First-principles data

compound; space group; functional; incompressibility [GPa]
TiNiSi₂; P4/mmm, #123; PET-OMat-S (machine-learned potential); 144